Calculated properties

Co5GaNi2 (Amm2), neutral Ni on the Co site (site 1 of 3), 32-site supercell, all Δμ = 0 relative to the elemental phases by PBEsol => formation energy 0.05 eV
MgLa2CBi (P4/mmm), neutral Mg vacancy, 40-atom cell, from the pure elements by SCAN+rVV10 (remark: doubtful: it includes the strain energy of another functional's geometry) => formation energy 0.72 eV